Calculated properties

Q: What does HISS give for the vacancy–Zn complex (v_Al–Zn_Al) in wurtzite aluminum nitride (total magnetic moment 3 μB for q = -1 and 2 μB for q = -2) (remark: the spin is unsure; the pair isn't bound at some charges; the carrier changes its orbital on the way; such barriers missed their lab check, and real ones can be far lower)?
A: The nonradiative hole capture barrier in the Marcus approximation, charge state -2 before capture is 1.12 eV.

Q: What does HISS give for Se on O's site in β-Ga2O3 [C2/m] (on the O site with 4 Ga neighbours at a mean 2.01 Å, net spin 0 μB at charge +6 and 1 μB at charge +5) (remark: it has rearranged away from the named sites; one charge is never the lowest (negative U); an unsure charge correction; the carrier changes its orbital on the way; such barriers missed their lab check, and real ones can be far lower)?
A: The activation barrier for capture of an electron at charge +6, Marcus model is 0.11 eV.

Task: estimate the DFT-r2SCAN result for the vacancy–Lu complex (v_O–Lu_Hf) in m-hafnium dioxide (O site type: 3 × Hf at mean 2.08 Å, spin polarization 0 μB at q = -1 and 1 μB at q = -2) (remark: the pair isn't bound at some charges; one charge would lose its carrier to a band; from an extrapolated curve; such barriers missed their lab check, and real ones can be far lower).
Answer: activation barrier for capture of an electron at charge -1, Marcus model 0.25 eV

Q: What does DFT-r2SCAN give for the vacancy–O complex (v_N–O_N) in beta-silicon nitride (N sites: CN = 3 to Si, d_avg = 1.73 Å, and CN = 3 to Si, d_avg = 1.74 Å, M = 0 μB (q = 0), 1 μB (q = -1), metastable at q = 0) (remark: such barriers missed their lab check, and real ones can be far lower)?
A: The activation barrier for capture of an electron at charge 0, Marcus model is 0.40 eV, the ΔE_b for hole capture, q = -1 (classical, from potential energy curves along the configuration coordinate) is 1.23 eV and the nonradiative hole capture barrier in the Marcus approximation, charge state -1 before capture is 0.54 eV.

Task: estimate the HISS result for the vacancy–Al complex (v_O–Al_Si) in α-quartz silicon dioxide (μ_tot(q = +1) = 0 μB, μ_tot(q = 0) = 1 μB, q = +1 in a metastable atomic configuration) (remark: it has rearranged away from the named sites; one charge is never the lowest (negative U); the carrier changes its orbital on the way; one vibration describes it poorly; such barriers missed their lab check, and real ones can be far lower).
Answer: activation barrier for capture of an electron at charge +1, Marcus model 0.14 eV, ΔE_b for hole capture, q = 0 (classical, from potential energy curves along the configuration coordinate) 0.26 eV and nonradiative hole capture barrier in the Marcus approximation, charge state 0 before capture 0.14 eV

Task: estimate the HISS result for interstitial N in monoclinic ZrO2 [P21/c] (net spin 0 μB at charge +5 and 1 μB at charge +4, in a metastable form at charge +5) (remark: a lower electronic state was found; one charge is never the lowest (negative U); an unsure charge correction; other motions may carry the capture; such barriers missed their lab check, and real ones can be far lower).
Answer: activation barrier for capture of an electron at charge +5, Marcus model 1.94 eV

Task: estimate the HISS result for interstitial Mo in corundum (aluminium oxide) (total magnetic moment 2 μB for q = +4 and 3 μB for q = +3) (remark: the same atoms are lower as another defect; an unsure charge correction; such barriers missed their lab check, and real ones can be far lower).
Answer: nonradiative hole capture barrier in the Marcus approximation, charge state +3 before capture 0.10 eV

Task: estimate the DFT-HSE06 result for Si-site Sc in 3C-silicon carbide [F-43m] (total magnetic moment 0 μB for q = +1 and 1 μB for q = 0) (remark: the spin is unsure; may be a broken-symmetry spin state; other motions may carry the capture; the carrier changes its orbital on the way; from an extrapolated curve; such barriers missed their lab check, and real ones can be far lower).
Answer: activation barrier for capture of an electron at charge +1, Marcus model 1.95 eV